We ran r2SCAN on Sc2RhPt [Fm-3m] and found that its states at the Fermi level is 0.54 per eV per atom.
When Ga₃Bi [Pm3̄m] is calculated with r2SCAN, the states at the Fermi level is 0.44 per eV per atom.
When Mg₈Pt₂Ge [Immm] is calculated with r2SCAN, the states at the Fermi level is 0.35 per eV per atom.
When Hf₂RhPd [C2/m] is calculated with r2SCAN, the states at the Fermi level is 0.64 per eV per atom.
We ran r2SCAN on Ca2AgGa12 [P4/nbm] and found that its states at the Fermi level is 0.22 per eV per atom.
We ran r2SCAN on Hf₄ZnC₂P [P6̄m2] and found that its states at the Fermi level is 0.44 per eV per atom.
We ran r2SCAN on Sc₆SbAs₂Se₃ [C2/m] and found that its states at the Fermi level is 0.41 per eV per atom.
We ran r2SCAN on La4MgAg5 [P4/mmm] and found that its states at the Fermi level is 0.87 per eV per atom.
When CuPdTe₂ [C2/m] is calculated with r2SCAN, the states at the Fermi level is 0.45 per eV per atom.
We ran r2SCAN on Ca₂Ir₃Al [P6₃/mmc] and found that its states at the Fermi level is 0.54 per eV per atom.
We ran r2SCAN+rVV10 on La₈SiSb₅ [I4̄] and found that its states at the Fermi level is 1.08 per eV per atom.
We ran r2SCAN on LaFe₂GeP [I4mm] and found that its states at the Fermi level is 0.31 per eV per atom.